Task: estimate the r2SCAN meta-GGA result for WV3C2N2 in P-6m2.
Answer: magnetization M 0.31 μB/atom

Task: estimate the BEEF-vdW result for FePd2Au in P4/mmm (spins parallel).
Answer: magnetization M 0.90 μB/atom

Task: estimate the LDA+U result for C16H28CuN2O2 in C2/c (-2.25% biaxial strain in the (100) plane).
Answer: magnetization M 0.02 μB/atom

Q: What does DFT (PBEsol) give for Mn2Co2Al7 in C2/m (-1% biaxial strain in the (001) plane) (remark: doubtful: this method may have relaxed the cell to another structure than the given one)?
A: The magnetization M is 0.01 μB/atom.

Q: What does MN15-L give for HCoOCl in P63mc (spins parallel)?
A: The magnetization M is 0.75 μB/atom.

Task: estimate the HSEsol result for Hf5Mn4Cu in P4/mmm (-2.4% uniaxial strain along [110]).
Answer: magnetization M 0.45 μB/atom

Q: What does DFT (PBEsol) give for Pt4Mn3Fe in I4/mmm (remark: not the ground state)?
A: The magnetization M is 1.89 μB/atom.

Q: What does r2SCAN meta-GGA give for Cr8Co in I4/mmm (+4.5% biaxial strain in the (001) plane) (remark: doubtful)?
A: The magnetization M is 0.39 μB/atom.

Task: estimate the HSEsol result for NbCoSe2 in P-4m2 (+2.4% biaxial strain in the (001) plane).
Answer: magnetization M 0.18 μB/atom

Q: What does HSE06 hybrid DFT give for Fe2IrRh3Pt3 in Cm (+1% biaxial strain in the (010) plane) (remark: not the ground state)?
A: The magnetization M is 1.23 μB/atom.

Q: What does DFT-LDA give for TiTaO4 in I-4m2?
A: The magnetization M is 0.12 μB/atom.

Task: estimate the DFT (PBEsol) result for CuCr5Se8 in F-43m.
Answer: magnetization M 1.07 μB/atom

Task: estimate the r2SCAN meta-GGA result for Sr3Ru2O7 in I4/mmm (+1.8% shear strain between [110] and [001]).
Answer: magnetization M 0.34 μB/atom

Task: estimate the DFT-LDA result for CuAgIrBr6 in R3 (-1.2% biaxial strain in the (0001) plane) (remark: doubtful: the smearing may have much effect on the result).
Answer: magnetization M 0.07 μB/atom

Q: What does r2SCAN meta-GGA give for Ru2Rh2Co in R3m?
A: The magnetization M is 0.51 μB/atom.

Task: estimate the r2SCAN-L result for CoPd3 in Pmmn (spins up-down-up-down).
Answer: magnetization M 0.00 μB/atom
In experiments on CoPd3 (phase not stated), the saturation moment per atom is 0.84 μB.

Q: What does DFT (PBEsol) give for PdPt4Ni3 in I4/mmm (+1% biaxial strain in the (110) plane)?
A: The magnetization M is 0.46 μB/atom.

Task: estimate the DFT-LDA result for Hf2CrMn in Fm-3m (-3% uniaxial strain along [111], other dimensions held).
Answer: magnetization M 0.38 μB/atom

Q: What does r2SCAN meta-GGA give for MnPd5Bi in P4/mmm (spins up-up-down)?
A: The magnetization M is 0.22 μB/atom.

Task: estimate the HSE03 result for CoPd5 in Amm2.
Answer: magnetization M 0.64 μB/atom

Q: What does DFT (PBEsol) give for IrCoAl2 in P4/mmm (+2% biaxial strain in the (001) plane)?
A: The magnetization M is 0.06 μB/atom.

Task: estimate the DFT-LDA result for Fe3Pd5 in Cmmm (spins ferromagnetic).
Answer: magnetization M 1.33 μB/atom

Task: estimate the r2SCAN meta-GGA result for Ti2Nb3CrN6 in P3m1 (on the lattice of Hf2Nb3CrN6).
Answer: magnetization M 0.22 μB/atom

Task: estimate the r2SCAN meta-GGA result for ZrNi8 in I4/mmm (spins alternating (001) planes).
Answer: magnetization M 0.00 μB/atom